Calculated properties

[r2SCAN] W2AlSi3 in P4mm: free-carrier plasma frequency = 3.57 eV, rms Fermi velocity ⟨v_F²⟩^(1/2) = 4.57 ×10⁵ m/s, resistivity–mean free path product (ρλ) = 18.4 ×10⁻¹⁶ Ω m², minimum plasma energy ħω_p = 2.28 eV, largest principal plasma frequency = 4.06 eV, ρ0λ along the best axis = 14.4 ×10⁻¹⁶ Ω m²
[r2SCAN] La2Mn12GaGe11 in Cm: formation energy = -0.25 eV per atom